1. ZrTi2Cr3Ge3(102) surface (space group Amm2): DFT-r2SCAN surface energy 1.77 J m-2
2. NaCr2Tc4O5F13(110) surface (space group C2): r2SCAN+U (remark: may be polar) surface energy 1.16 J m-2
3. Zr3NbMo4N8(10-3) surface (space group Pm): DFT-r2SCAN surface energy 1.97 J m-2
4. ZrWN2(103) surface (space group Pnma): DFT-r2SCAN surface energy 2.00 J m-2
5. SrAg2Se2 (space group I41/amd), (101) surface: DFT-r2SCAN surface energy 0.42 J m-2
6. Na2Se2O7(010) surface (space group Fdd2): DFT-r2SCAN surface energy 0.33 J m-2
7. Tl2Sb4S(0001) surface (space group R-3m): r2SCAN+rVV10 surface energy 0.23 J m-2
8. AsCl5 (arsenic pentachloride) (space group P4/nmm), (310) face: r2SCAN+rVV10 (remark: perhaps lowered by a distortion) surface energy 0.13 J m-2